NaCuO2 (space group C2/m)
functional: r2SCAN+rVV10
ΔHf: -1.19 eV/atom

V2Fe3Ge3 (space group P-31m)
functional: DFT (r2SCAN)
ΔHf: -0.09 eV/atom

Lu4Bi3Te (space group Pm-3m)
functional: r2SCAN+rVV10
ΔHf: -1.04 eV/atom

Ba2MnTaO6 (space group I4/mmm)
functional: r2SCAN+U
ΔHf: -3.08 eV/atom

Hg3Au2Te4 (space group I-42m)
functional: r2SCAN+rVV10
ΔHf: -0.04 eV/atom

MoB2O6 (space group C2)
functional: hybrid DFT (HSE06)
ΔHf: -2.17 eV/atom

CuAlTeSe (space group Cc)
functional: r2SCAN+rVV10
ΔHf: -0.55 eV/atom

MgZn7Pd2O10 (space group Pmm2)
functional: DFT (r2SCAN)
ΔHf: -1.52 eV/atom